Calculated properties

orthorhombic Rh$_5$IrMo$_2$ (space group Amm2, #38), neutral Mo on the Rh site (site 2 of 3), 32-site supercell by r²SCAN -> mean outward shift of the defect site's first shell of neighbours -0.001 Å, largest shift of a host atom 0.020 Å
hexagonal BiNbMg$_{14}$ (space group P$\bar{6}$m2, #187), neutral Mg vacancy (next to 10 Mg and 2 Nb), 48-site supercell by r²SCAN -> mean outward shift of the defect site's first shell of neighbours -0.035 Å, largest shift of a host atom 0.168 Å
tetragonal Ga$_2$CuSc$_2$ (space group P4/mbm, #127), neutral Sc vacancy, 30-site supercell by r²SCAN -> mean outward shift of the defect site's first shell of neighbours 0.003 Å, largest shift of a host atom 0.244 Å
orthorhombic Hg$_3$Cd$_4$Te$_7$ (space group Imm2, #44), neutral Cd vacancy (site 3 of 4), 28-site supercell by PBEsol -> mean outward shift of the defect site's first shell of neighbours -0.285 Å, largest shift of a host atom 0.299 Å